Li$_3$Mo$_4$O$_5$N$_3$ [#36]; r2SCANh; heat of formation: -1.65 eV per atom
GeSbSe$_4$ [#2]; r2SCAN+rVV10; heat of formation: -0.22 eV per atom
GaAlGeO$_5$ [#10], treated as non-magnetic; r2SCAN+U; heat of formation: -2.46 eV per atom
InSnSiSb [P3]; r2SCAN+rVV10; heat of formation: -0.02 eV per atom
Rh$_3$F$_4$ [#147]; r2SCAN meta-GGA; heat of formation: -1.24 eV per atom
BaLa$_3$Y$_2$ScHfO$_{12}$ [#2]; r2SCAN meta-GGA; heat of formation: -3.73 eV per atom
Sc2ZrO [Cmmm]; r2SCAN meta-GGA; heat of formation: -1.57 eV per atom
rock-salt TaC [#225]; r2SCAN meta-GGA; heat of formation: -0.69 eV per atom [lab value: formation enthalpy = -143.09 kJ/mol, or -0.74153 eV/atom (298 K)]
In$_2$N [#122]; r2SCAN meta-GGA; heat of formation: 0.20 eV per atom
RuB3 [Pmm2]; r2SCAN meta-GGA; heat of formation: -0.17 eV per atom
FeOF [#62]; r2SCAN+U; heat of formation: -2.10 eV per atom
B2S3 [I213]; r2SCAN meta-GGA; heat of formation: -0.41 eV per atom [lab value: B2S3 (P21/c): formation enthalpy = -60.3 kcal/mol (298.15 K, crystalline)]
MgFeAs [#129], treated as non-magnetic; r2SCAN meta-GGA; heat of formation: -0.17 eV per atom
MnTiO$_4$ [#109]; r2SCAN+U; heat of formation: -2.55 eV per atom
Ga$_7$C [#2]; r2SCAN meta-GGA; heat of formation: 0.04 eV per atom
AuSbS3 [P21/m]; r2SCAN+rVV10; heat of formation: -0.11 eV per atom
infinite-layer CaCuO$_2$; r2SCAN+U; heat of formation: -2.05 eV per atom
Mg$_2$Sb$_2$O$_7$ [#227]; r2SCAN meta-GGA; heat of formation: -2.00 eV per atom
CdBe$_2$O$_3$ [#167]; r2SCAN meta-GGA; heat of formation: -2.17 eV per atom
LaLuV$_2$O$_6$ [#4]; r2SCAN+U; heat of formation: -3.23 eV per atom
Co$_2$Au$_2$O$_5$ [#8]; r2SCAN+U; heat of formation: -0.57 eV per atom
Mn$_7$Fe$_{16}$O$_{32}$ [#2]; HSE06 hybrid DFT; heat of formation: -1.78 eV per atom
ZnNi$_3$O$_4$ [#123]; r2SCAN+U; heat of formation: -1.32 eV per atom
La$_3$ScO$_6$ [#11], treated as non-magnetic; r2SCAN+U; heat of formation: -3.80 eV per atom
Ni$_3$Pd$_{13}$ [#38]; r2SCAN meta-GGA; heat of formation: 0.00 eV per atom
BaSc2Sn3 [I4/mmm]; r2SCAN meta-GGA; heat of formation: -0.52 eV per atom
Sn$_4$As$_2$Se [#63]; r2SCAN+rVV10; heat of formation: -0.05 eV per atom
tetragonal Cu$_2$S; r2SCAN meta-GGA; heat of formation: -0.20 eV per atom [lab value: Cu2S (phase not stated): formation enthalpy = -18.97 kcal/mol, or -0.2742 eV/atom (291 K)]
Y$_3$CuO$_5$ [#1]; r2SCAN meta-GGA; heat of formation: -3.18 eV per atom
RhZn$_3$Sb$_3$ [#147], treated as non-magnetic; r2SCAN+rVV10; heat of formation: -0.01 eV per atom
W$_{20}$AlSi$_9$ [#97]; r2SCAN meta-GGA; heat of formation: -0.11 eV per atom
InSi$_2$Sb [#92]; r2SCAN+rVV10; heat of formation: 0.11 eV per atom